gaseous GeF4(PMe3)⁺ (doublet, in loosely held pieces, cation of: tetrafluoro(trimethylphosphine)germanium) was studied in ωB97X-D3(BJ), where its closest Ge-F distance equals 1.684 Å and its Ge-P internuclear distance equals 3.896 Å.

Within ωB97X-D3(BJ), gaseous GeF4⁺ (doublet, cation of: germanium tetrafluoride) is found to have a minimum center–ligand bond length r(Ge–F) of 1.654 Å, a longest centre–ligand distance r_max(Ge–F) of 1.784 Å, a smallest ∠(F–Ge–F) of 69 deg and a widest F–Ge–F angle of 122 deg.